formula & symmetry & system & functional & computed lowest direct bandgap [eV] \\
\hline
monoclinic Cd$_{2}$Ge$_{3}$O$_{8}$ & C2/m, #12 & uniaxial [100] strain of +2.4%, laterally clamped & r2SCAN & 2.241 \\
monoclinic Sn$_{9}$Ge$_{3}$Si$_{8}$ & C2, #5 & [001] axis strained uniaxially by +2% & B1WC & 0.404 \\